First-principles data

LaAuOS (Cmme, no. 67), neutral O vacancy (V_O), 32-atom cell; MS0 (remark: doubtful); M_tot per cell 0.452 μB; maximum local spin moment 0.057 μB
SiGe (P63mc, no. 186), neutral Ge vacancy (V_Ge) (site 1 of 3), 36-atom cell; vdW-DF-cx (remark: doubtful: the moment doesn't fit the electron count, so bands are partly filled on this k-mesh); M_tot per cell 0.566 μB; maximum local spin moment 0.222 μB
NbOBrI2 (C2, no. 5), neutral I vacancy (V_I) (site 1 of 2), 30-atom cell; r²SCAN+D3(BJ)-ATM; M_tot per cell 1 μB
iron orthovanadate (I-4m2, no. 119), neutral vanadium-on-Fe antisite, 24-atom cell; DFT-r2SCAN (remark: doubtful: the moment doesn't fit the electron count, so bands are partly filled on this k-mesh); M_tot per cell 4.486 μB; maximum local spin moment 3.726 μB
CuPN2 (I-42d), Mo substituting for P, 10% Mo; DFT-PBEsol; M_tot per cell 1 μB
KCr3S5 (C2/m, no. 12), Cd substitutional on Cr (Cd_Cr) (site 1 of 4), 1 in 12; DFT (LDA) (remark: not the ground state); M_tot per cell 32 μB; maximum local spin moment 3.269 μB
Ga5Al3P5As3 (P1, no. 1), neutral Ga vacancy (V_Ga) (site 3 of 5), 32-atom cell; DFT-HSE06 (remark: doubtful); M_tot per cell 0.000 μB; maximum local spin moment 0.000 μB
InAl3N4 (Amm2, no. 38), neutral Al vacancy (V_Al) (site 2 of 2), 32-atom cell; TM; M_tot per cell 3.001 μB; maximum local spin moment 0.502 μB